| formula | symmetry | system | method | highest long-lived on-site d-electron moment in the paramagnetic (PM) phase [μ_B] | highest instantaneous on-site magnetic moment of the d electrons [μ_B] | mass enhancement factor |
|---|---|---|---|---|---|---|
| cubic Cd2Ti6C | #225 | at the lattice parameters of Ti6Al2C | PBEsol+DMFT | 0.270 | 1.675 | 1.270 |